DFT results

Cd2SnSiAs4 (space group I-4), Ta substituting for Sn, 1 in 4 | PBEsol | total spin magnetic moment of the cell: 0.926 Bohr magnetons | maximum local spin moment: 0.494 Bohr magnetons
Tl4Br3At (space group Cmmm, No. 65), mercury replacing thallium (Hg_{Tl}) (next to 2 At and 4 Br), on 1 of 16 sublattice sites | r²SCAN | total spin magnetic moment of the cell: 1 Bohr magnetons | maximum local spin moment: 0.387 Bohr magnetons
TiMgF6 (space group R-3, No. 148), bismuth replacing magnesium (Bi_{Mg}), on 1 of 4 sublattice sites | r²SCAN | total spin magnetic moment of the cell: 1 Bohr magnetons | maximum local spin moment: 0.269 Bohr magnetons
SrAl4O7 (space group C2/c), Hf substituting for Sr, 1 in 4 | r2SCAN+D3(BJ)-ATM (remark: doubtful: the moment doesn't fit the electron count, so bands are partly filled on this k-mesh) | total spin magnetic moment of the cell: 0.937 Bohr magnetons | maximum local spin moment: 0.406 Bohr magnetons
rock-salt CrN (space group Fm-3m), Na substituting for Cr, 1 in 16 | HSE06 (remark: not the ground state; doubtful) | total spin magnetic moment of the cell: 43 Bohr magnetons
Cd6SeTe5 (space group P3m1, No. 156), neutral vacant cadmium site (Va_{Cd}) (site 2 of 6), 36-atom supercell | r²SCAN (remark: doubtful: the moment doesn't fit the electron count, so bands are partly filled on this k-mesh) | total spin magnetic moment of the cell: 1.025 Bohr magnetons | maximum local spin moment: 0.161 Bohr magnetons
thortveitite-type In2Ge2O7, lithium replacing germanium (Li_{Ge}), on 1 of 6 sublattice sites | PBEsol | total spin magnetic moment of the cell: 3 Bohr magnetons | maximum local spin moment: 0.715 Bohr magnetons
Ga2Ca2O5 (space group Ima2, No. 46), cadmium replacing gallium (Cd_{Ga}) (4-fold site), with 25% cadmium | HSE06 (remark: doubtful) | total spin magnetic moment of the cell: 1 Bohr magnetons
SnZnSiO5 (space group Amm2, No. 38), neutral vacant zinc site (Va_{Zn}) (2-fold site), 48-atom supercell | PBEsol (remark: doubtful) | total spin magnetic moment of the cell: 2 Bohr magnetons | maximum local spin moment: 0.257 Bohr magnetons
ordered ZnS0.5Se0.5 (space group Pmc21, No. 26), neutral vacant zinc site (Va_{Zn}) (site 1 of 4), 32-atom supercell | r²SCAN (remark: doubtful: the moment doesn't fit the electron count, so bands are partly filled on this k-mesh) | total spin magnetic moment of the cell: 1.602 Bohr magnetons | maximum local spin moment: 0.257 Bohr magnetons
LiH3NI (space group P21, No. 4), neutral vacant hydrogen site (Va_{H}) (site 3 of 3), 24-atom supercell | rVV10 | total spin magnetic moment of the cell: 1 Bohr magnetons
trigonal Cs3Sb2Cl9 (space group P-3m1, No. 164), germanium replacing antimony (Ge_{Sb}), on 1 of 4 sublattice sites | optPBE-vdW (remark: doubtful: the moment doesn't fit the electron count, so bands are partly filled on this k-mesh) | total spin magnetic moment of the cell: 0.555 Bohr magnetons | maximum local spin moment: 0.130 Bohr magnetons
ordered Ga0.25Al0.75N (space group P-4m2, No. 115), neutral vacant aluminum site (Va_{Al}) (site 1 of 2), 32-atom supercell | r²SCAN | total spin magnetic moment of the cell: 1 Bohr magnetons | maximum local spin moment: 0.197 Bohr magnetons
RbTlClBr (space group P4/mmm), neutral Rb interstitial, 32-atom cell | r²SCAN | total spin magnetic moment of the cell: 1 Bohr magnetons | maximum local spin moment: 0.105 Bohr magnetons
Ge7Si (space group Pm), neutral Ge interstitial, 64-atom cell | PBEsol (remark: doubtful) | total spin magnetic moment of the cell: 0.105 Bohr magnetons | maximum local spin moment: 0.018 Bohr magnetons
Mg2GeO4 (space group I41/amd, No. 141), titanium replacing magnesium (Ti_{Mg}), on 1 of 8 sublattice sites | PBEsol (remark: doubtful: the moment doesn't fit the electron count, so bands are partly filled on this k-mesh) | total spin magnetic moment of the cell: 0.765 Bohr magnetons | maximum local spin moment: 0.674 Bohr magnetons